DFT results

Calculations on TaRe2Ga (space group P4/mmm) with PET-OMat-S (machine-learned potential) yield a GH of 82.81 GPa, a Hill-averaged Young's modulus of 223.2 GPa, a c11 of 361.3 GPa, a c12 of 156.2 GPa, a c13 of 210.6 GPa and a c33 of 323.3 GPa.